Calculated properties

1. Rb4Br3Cl (Im-3m): MACE-MPA-0 (machine-learned potential) E_f -1.87 eV/atom
2. SnO2 (P63mc), +4.5% biaxial strain in the (0001) plane: PBE+D3(BJ) lowest zone-centre optic mode frequency (negative when imaginary) 59.23 cm⁻¹
3. MgMnTe2 (magnesium manganese telluride) (Cm): AM05 magnetic moment 0.00 μ_B/atom
4. sinoite (Si2N2O), +3.6% (010) biaxial strain: MACE-MPA-0 (machine-learned potential) elastic strain energy 34.17 meV atom⁻¹, mean biaxial stress (tension positive) 12.21 GPa
5. w-AlN, uniaxially strained by +1.6% along [0001], zero transverse strain: GW (G₀W₀@PBE) computed lowest direct bandgap 5.442 eV; vs expt.: unstrained AlN (2H, P63mc): band gap = 6.2 eV (300 K)
6. CsHSO4 (P2_1/c), uniaxial strain ε = -2.4% along [100]: PBEsol elastic strain energy 0.746 meV atom⁻¹, axial stress under uniaxial loading (tensile positive) -0.543 GPa
7. Zn2SeTe (P3m1): Stillinger-Weber (force field) V/N 25.6 Å3/atom
8. CaGa2GeO6 (R-3), at 3 GPa: MACE-MPA-0+D3(BJ) (machine-learned potential) V/N 11.8 Å3/atom
9. CuGeO2 (Cmc21): SevenNet-l3i5 (machine-learned potential) (remark: without LO-TO splitting) top zone-centre optical mode 537 cm⁻¹
10. YAlN2 (P-3m1): PET-OMat-S (machine-learned potential) E_f -1.27 eV/atom
11. NbO (niobium oxide) (Pm-3m): MACE-MPA-0 (machine-learned potential) polycrystalline longitudinal sound velocity 7.276 km/s, polycrystalline transverse sound velocity 3.683 km/s, ΘD (elastic) 525.7 K; vs expt.: Debye temperature = 657 K (ordered defect NaCl, calorimetric, extrapolated to 0 K)
12. HfTe2 (hafnium telluride) (P-3m1), uniaxial strain ε = -4.5% along [1-100]: PBE+D3(BJ) near-Fermi-level density of states (DOS, window half-width ≈ 0.2 eV) 0.321 states/eV per atom, mean Fermi speed 5.568 10⁵ m/s, elastic strain energy 13.42 meV atom⁻¹, axial stress under uniaxial loading (tensile positive) -3.324 GPa
13. NaLiLa2Hf4O12 (P1): WC (remark: doubtful: it includes the strain energy of another functional's geometry) E_f -3.30 eV/atom
14. GeSi2N4 (Cc), +1% (001) biaxial strain: PET-OMAD-S (machine-learned potential) V/N 10.3 Å3/atom
15. Ru-Ni-Al compound RuNiAl2 (P4/mmm): PBEsol (remark: without LO-TO splitting) top zone-centre optical mode 392 cm⁻¹
16. Ga3AlN4 (gallium aluminum nitride) (Cm): PBEsol hole conductivity effective mass (directional harmonic mean) 0.493 m0
17. MgZnSe2 (magnesium zinc selenide) (R3m): SevenNet-l3i5 (machine-learned potential) V/N 25.4 Å3/atom
18. Ag4AlGa3O8 (P-3m1): MACE-MPA-0 (machine-learned potential) Voigt–Reuss–Hill shear modulus 58.72 GPa, Young's modulus (Voigt–Reuss–Hill average) 155.0 GPa, c11 229.7 GPa, c12 84.90 GPa, c13 67.61 GPa, c33 425.2 GPa
19. ThCu2H2 (thorium copper hydride) (P6/mmm): LDA near-Fermi-level density of states (DOS, window half-width ≈ 0.2 eV) 0.497 states/eV per atom
20. WZ GaAs, -2% (10-10) biaxial strain: MACE-MPA-0 (machine-learned potential) elastic strain energy 7.986 meV atom⁻¹, mean biaxial stress (tension positive) -2.767 GPa
21. BaSrTi2O6 (barium strontium titanium oxide) (Fm-3m), uniaxial strain ε = +0.5% along [110]: PBE conduction-band effective mass 0.60 m0
22. Mn-Fe-Co-Ni compound MnFe2Co4Ni5 (Pmmm), pressurized to 8 GPa: r2SCAN+rVV10 magnetic moment 1.59 μ_B/atom
23. SnSi4C5 (Imm2), -4.5% (001) biaxial strain: MS2 computed energy gap 0.47 eV
24. In3ScAl2N6 (indium scandium aluminum nitride) (P31m), uniaxial strain ε = -2.4% along [11-20]: r2SCAN conduction-band effective mass 0.22 m0